CoAl4 [R-3m] by EAM (force field) → volume 15.5 Å3/atom
scheelite-type LuAsO4 by HSE → theoretical electronic band gap 5.86 eV
TeSe3O8 [Ama2], ε_[010] = -3%, uniaxial by rVV10 → softest optical mode frequency at q = 0 (negative if unstable) -31.36 cm⁻¹
Cd3MgSe3Te [P3m1] by HSE → theoretical smallest valence-to-conduction band gap at the same k-point 1.592 eV
Sr2CrNbO6 [C2/m] by r²SCAN (remark: not the ground state) → formation energy -3.09 eV per atom
In2Al2P3As [P3m1], on the lattice of Ga2Al2P3As by r²SCAN → mean nearest-neighbour (NN) spacing 2.351 Å, average nearest-neighbor distance at the 4-coordinate In site 2.456 Å
Ti6ZnSn2 [P-62m] by r²SCAN+SOC → volume 18.0 Å3/atom
Ca3Cu2Ga [P4/mmm] by MACE-MPA-0 (machine-learned potential) → volume 23.3 Å3/atom
Ba2Cd3AgGe4 [C222] by PET-MAD-S 1.6 (machine-learned potential) → softest optical mode frequency at q = 0 (negative if unstable) 30.58 cm⁻¹
MgBi2O6 [P42/mnm], -1% equibiaxial strain in (001) by PET-OMat-S (machine-learned potential) → softest optical mode frequency at q = 0 (negative if unstable) -106.9 cm⁻¹
In4P3Sb [P3m1] by MACE-MPA-0 (machine-learned potential) → C44 20.15 GPa, ν (Hill average) 0.328, empirically predicted hardness HV 3.303 GPa, polycrystalline longitudinal sound velocity 4.193 km/s, transverse sound velocity vt of the polycrystalline aggregate 2.122 km/s, elastic Debye temperature θD 231.0 K
YNiSb [F-43m] by LDA → theoretical electronic band gap 0.30 eV